Calculated properties

| Compound | Space group | System | Method | N(E) within ~0.4 eV of EF [states/eV per atom] |
|---|---|---|---|---|
| La2Ni2Ga | Cmmm | neutral Ni-on-Ga antisite, 30-atom cell | r2SCAN+rVV10 | 0.739 |